Computed values

Formula	Symmetry	Method	Result
hexagonal Al4Sc5	#193	r²SCAN	magnetic moment per atom 0.07 μ_B/atom
monoclinic NbTaC	#12	r²SCAN	reflectance at 450 nm 49 %; reflectance at 550 nm 50 %; reflectance at 633 nm 52 %; reflectance at 650 nm 52 %
orthorhombic BiPt2Pd	#74	r²SCAN	Drude plasma energy ħΩ_p 3.34 eV; r.m.s. Fermi speed 3.51 ×10⁵ m/s; figure of merit ρ0λ 17.6 ×10⁻¹⁶ Ω m²; minimum unscreened plasma frequency 2.99 eV; plasma frequency along the direction where it is highest 3.64 eV; ρ0λ along the best axis 17.4 ×10⁻¹⁶ Ω m²
tetragonal CuPdZr	#107	r²SCAN	reflectance at 450 nm 41 %; reflectance at 550 nm 48 %; reflectance at 633 nm 48 %; reflectance at 650 nm 48 %
K3NaRu2O8	C2/c	r²SCAN	me* 37.00 mₑ
monoclinic AuAg2Ge	#15	r²SCAN	calculated Eg 0.00 eV
orthorhombic SnIn3Au4	#25	r²SCAN	Bader partial charge averaged over Au sites -0.76 e; Bader partial charge averaged over In sites 0.76 e; Bader partial charge averaged over Sn sites 0.73 e
tetragonal Be2YbSi2	#129	r²SCAN	maximum ρλ over the transport axes 50.7 ×10⁻¹⁶ Ω m²
monoclinic Bi4AuNi	#15	r2SCAN+rVV10	hyperbolic window width 0.00 eV; absorptive part ε2 of the interband dielectric function averaged from 800 to 2500 nm 57
SiTe	P-3m1	r2SCAN+rVV10	Drude plasma energy ħΩ_p 1.18 eV; r.m.s. Fermi speed 4.37 ×10⁵ m/s; figure of merit ρ0λ 160 ×10⁻¹⁶ Ω m²; minimum unscreened plasma frequency 0.77 eV; plasma frequency along the direction where it is highest 1.33 eV; ρ0λ along the best axis 126 ×10⁻¹⁶ Ω m²
tetragonal Ru2TmGe2	#139	r²SCAN	per-atom electron population of the occupied Tm(5d) states 1.9; EF-referenced center of mass of the occupied Tm 5d partial DOS -2.77 eV; per-atom electron population of the occupied Ru(4d) states 7.5; EF-referenced center of mass of the occupied Ru 4d partial DOS -2.27 eV; per-atom electron population of the occupied Ge(4s) states 1.3; EF-referenced center of mass of the occupied Ge 4s partial DOS -9.41 eV
tetragonal MnW2B2	#127	r²SCAN	CIELAB lightness L* 78; CIE a* 1; CIELAB yellow-blue coordinate b* 4; chroma in the CIE L*a*b* colour space 4